First-principles data

crystal; space group; method; theoretical electronic band gap [eV]
SrPtZn2Ga; Imm2, orthorhombic; r2SCAN+SOC; 0.00